First-principles data

monoclinic C3H3KO3 (P21/c) by r2SCAN+rVV10 -> occupation n_2p per O atom 4.7, centre of gravity of the occupied O 2p states with respect to the top of the valence band -3.25 eV
Sr2Pd5Cu2Sb (P4/mbm) by DFT (r2SCAN) -> occupation n_5p per Sb atom 3.7, DOS-weighted average of E − EF over occupied Sb 5p states -3.26 eV